Computed values

amorphous Ge28Se53S19 / r2SCAN+rVV10 (remark: a learned potential made the glass) / mass per unit volume 3.77 g cm⁻³
amorphous Zr63Hf32La5 oxide / r2SCAN+rVV10 (remark: a learned potential made the glass) / mass per unit volume 6.80 g cm⁻³
amorphous In80Zr12Hf8 oxide / r2SCAN+rVV10 (remark: a learned potential made the glass) / mass per unit volume 6.92 g cm⁻³
a-Si0.85B0.08Zr0.07O1.042N0.612 / r2SCAN+rVV10 (remark: a learned potential made the glass) / density (d) 2.711 g cm⁻³ / E-modulus 109.765 GPa / mean cation coordination number 3.991 / mean bond distance 1.700 Å / formation energy -2.176 eV/atom
amorphous Co63B19Fe13Cr5 / r2SCAN (remark: a learned potential made the glass) / mass per unit volume 8.06 g cm⁻³
amorphous 91SiO2-9SrO (mol%) / r2SCAN+rVV10 (remark: a learned potential made the glass) / mass per unit volume 2.49 g cm⁻³
amorphous 57.6Ta2O5-30.5HfO2-11.9Y2O3 (mol%) / r2SCAN+rVV10 (remark: a learned potential made the glass) / mass per unit volume 7.66 g cm⁻³
a-Ge24Ga9S60.3Se6.7 / a learned potential / mass per unit volume 2.833 g cm⁻³ / number density of atoms 35.300 atoms/nm³ / mean number of nearest neighbours per atom 2.699
amorphous 94.2SiO2-5.8Al2O3 (mol%) / a learned potential / mass per unit volume 2.220 g cm⁻³ / number density of atoms 66.635 atoms/nm³ / mean cation coordination number 3.997
amorphous 33.3Y2O3-38.7SiO2-28ZrO2 (mol%) / r2SCAN+rVV10 (remark: a learned potential made the glass) / mass per unit volume 4.56 g cm⁻³
amorphous 56.2ZrO2-39.6HfO2-4.2Lu2O3 (mol%) / r2SCAN+rVV10 (remark: a learned potential made the glass) / mass per unit volume 7.36 g cm⁻³
amorphous Al67Sc33 oxide / r2SCAN+rVV10 (remark: a learned potential made the glass) / mass per unit volume 3.39 g cm⁻³
a-Si0.83Sr0.17O0.318N1.008 / r2SCAN+rVV10 (remark: a learned potential made the glass) / density (d) 3.237 g cm⁻³ / E-modulus 154.770 GPa / mean cation coordination number 4.473 / mean bond distance 1.985 Å / formation energy -1.565 eV/atom
Ti44W38Ta18 metallic glass / r2SCAN (remark: a learned potential made the glass) / density (d) 12.033 g cm⁻³ / mean number of nearest neighbours 12.65 / mean bond distance 2.913 Å / formation energy 0.185 eV/atom
amorphous Ge28Sn6Te45Se21 / r2SCAN+rVV10 (remark: a learned potential made the glass) / mass per unit volume 5.24 g cm⁻³
amorphous 37.4ZrO2-7La2O3-55.6TeO2 (mol%) / r2SCAN+rVV10 (remark: a learned potential made the glass) / mass per unit volume 5.47 g cm⁻³